Calculated properties

r2SCAN run on orthorhombic CsMgZn3As3 (Pmm2), same cell size and shape as CsCdZn3As3 finished: strong optical absorption onset E_onset at 10 μm⁻¹ = 2.262 eV, reflectance (589 nm) = 34.13 %, optical constant n at 589 nm = 3.781, imaginary part of the refractive index at 589 nm = 0.325, optical constant n at 193 nm = 0.977, imaginary part of the refractive index at 193 nm = 2.105
r2SCAN run on rhombohedral SrPbLa2CoTe2O12 (R3), same cell size and shape as BaSrLa2CoTe2O12 (remark: doubtful) finished: hole effective mass mh* harmonically averaged over directions = 7.774 m_0
PBEsol run on orthorhombic ZrWCr4 (Pmma) finished: density of states within about 0.4 eV of the Fermi energy = 1.075 states/eV per atom
PBEsol run on tetragonal In2AlN3 (I4/mmm) finished: volume = 11 Å³/atom
HSE06 run on trigonal Cd3Mg3S2Se4 (P3m1), uniaxially strained by -3% along [11-20], zero transverse strain finished: electron effective mass m* = 0.19 m_0
r2SCAN run on In3B2As5 (Imm2), +3% biaxial strain in the (100) plane finished: calculated bandgap = 0.0 eV
MACE-MPA-0+D3(BJ) (machine-learned potential) run on triclinic As4SeO7 (P-1) (remark: without LO-TO splitting) finished: highest phonon wavenumber at q = 0 (without LO–TO splitting) = 916 cm⁻¹
OFR2 run on orthorhombic Pb2MgZnTe4 (Pmmm) finished: density of states within about 0.2 eV of the Fermi energy = 0.217 states/eV per atom